Simulation summary

Q: What does RPBE molecular dynamics give for one impact of a neutral 25 eV Br atom on bare Si(100), with buckled dimers (p(2×2)) (incident along the normal, on a line that passes 1.79 Å from Si at the top and 0.84 Å from Si 1.4 Å below the top, slab at 0 K) (remark: not checked against measurements; one trajectory, not a mean)?
A: The max. Br depth relative to the highest host atom (positive below, negative above) is 3.34 angstrom and the maximum recoil energy E_R,max over slab atoms is 5.60 eV.